Computed values

At the HSE level, a Ni_Ge center in rutile GeO2 (space group P42/mnm) (charge -1, spin 1/2, about D2h symmetry, nucleus: O with 3 Ge at 1.86 to 1.89 Å, 4.38 Å from the atom with the most spin, mean of 2 alike) shows a principal component of A(¹⁷O) with the smallest absolute value of -8.02 MHz, an oxygen-17 hyperfine interaction tensor eigenvalue with the middle absolute value of -8.06 MHz, a largest-magnitude principal value of the ¹⁷O hyperfine tensor of -11.4 MHz and a core-polarization contribution to the ¹⁷O isotropic hyperfine coupling constant of 0.63 MHz. According to HSE06-D3(BJ)//r²SCAN+rVV10, the reaction Ba* + 2 F* + HNMe2(g) → Ba vacancy + BaF(NMe2)(g) + HF(g) at a top Ba atom (originally bonded to 7 F) on BaF2 surface with (111) orientation (surface unit cell of 1.48 nm²) (remark: r2SCAN+rVV10 missed its lab check on which materials etch) has an overall reaction energy per atom removed of 7.50 eV. According to r²SCAN, a P_Al center in wurtzite AlN (net magnetization 1 μB (q = -1), 0 μB (q = -2)) (remark: one charge is never the lowest (negative U); such barriers missed their lab check, and real ones can be far lower) has a classical electron capture barrier at charge -1 from the configuration coordinate diagram of 0.00 eV and a Marcus-theory energy barrier to electron capture, initial charge -1 of 0.00 eV. At the GGA-PBEsol level, the band of the antisymmetric Hf-O stretch of OH bonded to two Hf (mixed with the Hf-O stretch of O bonded to two Hf; the lower in wavenumber of 2 such; 2 modes per cell) at the reacting site after the step O-HfCl3* + H2O → O-HfCl2(OH)* + HCl (earlier: HfCl4 binds at O-H and loses Cl as HCl) on amorphous HfO2 with 6.7 OH/nm² (1.2 nm² supercell) (remark: such values missed their lab check in r2SCAN+rVV10; one small patch, and a learned potential made the glass; the product may have lower forms; less sure, as it couples to atoms that were held) shows a harmonic band position averaged over modes with intensities as weights of 424 1/cm. According to LAK on r²SCAN geometries, the P-4m2 phase of Si3Ge with nitrogen substituted for 1.04% of its silicon atoms (3.8×10²⁰ dopants per cm³) (ordered alloy, neutral-dopant supercell, site adjacent to 4 Si atoms, cell held at the pristine r2SCAN lattice, mirror-only site symmetry, spin-orbit coupling omitted) (remark: not checked against measurements; another form is close in energy, and other methods may prefer it; one dopant per cell can't show mixed charge states) has a number of delocalized host-band carriers per dopant atom of 0.00. According to HSE06 on r²SCAN geometries, a Zn atom (bonded to 4 O; 2.52 Å from the defect) at interstitial H (charge +1; as a hydroxyl; nearest metals Zn at 2.5 Å, In at 2.6 Å, Zn at 2.6 Å, Zn at 2.6 Å and In at 3.0 Å) in amorphous InZnO_x (In/Zn = 1/2) (remark: such values missed their lab check; a learned potential made the glass; includes a lasting rearrangement of the glass) has a ⁶⁷Zn NMR quadrupolar coupling parameter C_Q of 26.8 MHz. According to DD-RSH-CAM, a Li_Al center in monoclinic Al7GaN8 (space group Cm) (ordered-alloy cell, site 2a, N coordination number 4, mean interatomic distance to these N atoms 1.90 Å) (remark: a lower state may be missing) has a ZPL energy for electron capture by the -1 charge state of 3.56 eV, a Franck–Condon shift for electron capture at charge -1 of 0.89 eV, a mean phonon energy ħω for electron capture at q = -1 of 76 meV, a lower bound on the Huang–Rhys factor S for electron capture in charge state -1 of 11.7, a classical ΔE_b for nonradiative electron capture at charge -1 of 2.01 eV and an E_em (radiative e⁻ capture, initial charge -1) of 2.68 eV. According to r²SCAN molecular dynamics, the recoil ejection of Mo from the surface of F/Mo(100) at a coverage of 2.5 atoms/nm² (outward normal kick of 7.291 eV, Mo site with 9 Mo-Mo and 1 Mo-F bonds to the surface, 1.70 Å down from the uppermost atom, 0.79 nm² surface cell at 0 K, one trajectory) has a Mo rise (t = 15.09 fs) of 0.55 Å, a Mo rise (t = 32.52 fs) of 1.08 Å, a Mo rise (t = 51.47 fs) of 1.56 Å, a Mo rise (t = 71.09 fs) of 2.00 Å, a Mo rise (t = 100.51 fs) of 2.55 Å and a Mo rise (t = 133.2 fs) of 3.04 Å.